1. monoclinic V₂O₅(001) with a hexagonal Re(0001) overlayer: r²SCAN+rVV10 shortest distance across 1.96 Å, interface dipole -2.02 eV
2. InAs₁₋ₓSbₓ (x = 0.125)–ZnTe heterointerface on InAs(110): HSE06 + spin-orbit coupling hole barrier from the first layer into the second 0.305 eV, calculated first layer's gap 0.151 eV, calculated second layer's gap 1.990 eV
3. orthorhombic Si₂CN₄(100) with a tetragonal NbO₂(101) overlayer: r²SCAN+rVV10 work of separation 1.46 J/m², shortest distance across 1.66 Å, interface dipole -1.88 eV
4. amorphous Ge0.6Si0.4O2 on Si: dielectric-dependent PBE0 (remark: a learned potential made the glass; this method failed its lab check) calculated insulator gap 7.801 eV
5. Hg₀.₆₂₅Cd₀.₃₇₅Se₀.₁₂₅Te₀.₈₇₅–Hg₀.₁₈₇₅Cd₀.₈₁₂₅Se₀.₁₈₇₅Te₀.₈₁₂₅ heterointerface on CdTe(110): HSE06 + spin-orbit coupling electron barrier from the first layer into the second 0.460 eV, hole barrier from the first layer into the second 0.209 eV, calculated first layer's gap 0.111 eV, calculated second layer's gap 0.780 eV
6. TiNi2Ga on BeTe(110): r2SCAN interface energy 0.45 J/m²
7. a-ZrO₂/largely disordered CaCd interface, with 2 interfacial O atoms per nm²: r²SCAN with HSE06 band edges (remark: a learned potential made the glass; doubtful) hole barrier 4.307 eV
8. orthorhombic CrB(111) with a hexagonal La(0001) overlayer: r²SCAN+rVV10 work of separation 3.25 J/m², shortest distance across 2.58 Å, contact potential -1.75 eV
9. TiRu/GaAs(110) interface: r2SCAN interface energy 1.13 J/m²
10. Au(001) on In2O3(110) (bixbyite structure): r²SCAN+rVV10 (remark: this method failed a lab check: a work of adhesion's change between two substrates) work of separation 1.25 J/m², work of adhesion (at most twice the metal's surface energy) 1.25 J/m², contact angle 96 degrees
11. a-ZrO₂/crystalline PtRu interface, with 7 interfacial O atoms per nm²: r2SCAN (remark: a learned potential made the glass) work function of the parted electrode 6.481 eV, unrelaxed work of separation 1.833 J/m²
12. La in place of Ni at the interface of NiSi0.5Ge0.5(10-1) on Si0.5Ge0.5(111), 1.88×10¹⁴ per cm²: r2SCAN (remark: another sort of site lies lower; a lone dopant may differ; an idealized interface; this method failed its lab check) electron barrier 0.37 eV, hole barrier 0.23 eV
13. cubic CdS(110)/cubic ZnTe(110) interface: r²SCAN+rVV10 valence offset (film less substrate) -1.21 eV
14. orthorhombic LaAsTe(101) with a rock-salt ThGe(100) overlayer: r²SCAN+rVV10 (remark: this method failed a lab check: work of separation) work of separation 0.83 J/m²
15. a-ZrO₂/crystalline AgIr interface, with 7 interfacial O atoms per nm²: r2SCAN (remark: a learned potential made the glass; this method failed its lab check) effective work function 5.908 eV
16. a-HfO₂/crystalline Mo₃TaC₄ interface, with 2 interfacial O atoms per nm²: r²SCAN with HSE06 band edges (remark: a learned potential made the glass; doubtful) hole barrier 3.765 eV